DFT results

I in C2, neutral I vacancy (site 1 of 4), 24-atom cell, from the pure elements by DFT-LDA (remark: doubtful: it includes the strain energy of another functional's geometry) -> defect formation energy 1.44 eV
AgBaGaMg in R3m, neutral Mg-on-Ag antisite, 32-atom simulation cell, with respect to the elemental phases by r²SCAN -> defect formation energy 0.55 eV
Cs2AgCl3 in Pnma, neutral Cl vacancy (site 1 of 3), 48-atom cell, from the pure elements by BEEF-vdW (remark: doubtful: it includes the strain energy of another functional's geometry) -> defect formation energy 3.58 eV
Sr3Bi2 in R-3c, neutral Bi vacancy, 30-atom cell, Bi-rich by MACE-MPA-0 (machine-learned potential) -> defect formation energy 2.63 eV
Ge6SSe2Te3 in P1, neutral Se-on-Ge antisite (next to 1 S, 4 Se and 1 Te), 24-atom simulation cell, with respect to the elemental phases by r²SCAN -> defect formation energy 1.30 eV
Co2Cu2Ni3 in I4mm, neutral missing Co atom (next to 4 Co and 8 Ni), 35-atom simulation cell, with respect to the elemental phases by PET-OMat-S (machine-learned potential) -> defect formation energy 1.64 eV
HfPtS4 in P-3m1, neutral S-on-Pt antisite, 24-atom simulation cell, with respect to the elemental phases by r2SCAN+D3(BJ) -> defect formation energy 2.95 eV
LaAu7Zn5 in C2, neutral Au vacancy (next to 9 Au, 1 La and 4 Zn), 26-atom cell, from the pure elements by MACE-MPA-0 (machine-learned potential) (remark: doubtful) -> defect formation energy 0.59 eV